First-principles data

r²SCAN+rVV10 gives wurtzite-type ZnO with calcium substituted on 8.33% of the cation sites ((0001) film, -1% epitaxial strain, one Zn44Ca4O48 SQS supercell, single-domain state) (remark: not checked against measurements) an elastic constant C11 of 199 GPa, an elastic constant C12 of 131 GPa, an elastic constant C13 of 119 GPa, an elastic constant C33 of 207 GPa and an elastic constant C44 of 32 GPa. r2SCAN predicts that wurtzite ZnO with uncompensated vacancies on 4.17% of the O sites (stress-free, Zn48O46 cell, single domain) (remark: not checked against measurements) has an elastic constant C11 of 201 GPa, an elastic constant C12 of 118 GPa, an elastic constant C13 of 100 GPa, an elastic constant C33 of 202 GPa and an elastic constant C44 of 39 GPa.